Calculations on ordered W0.25Mo0.75N [No. 25] with LDA yield a density of states within about 0.2 eV of the Fermi level of 0.546 states/eV per atom.

With PET-OMat-S (machine-learned potential), we obtain for Al2Ga4P5Sb [No. 156] a shear modulus (Hill average) of 40.11 GPa, a Young's modulus (Hill average) of 100.7 GPa, an elastic constant C11 of 121.4 GPa, an elastic constant C12 of 45.22 GPa, an elastic constant C13 of 32.70 GPa and an elastic constant C33 of 154.1 GPa.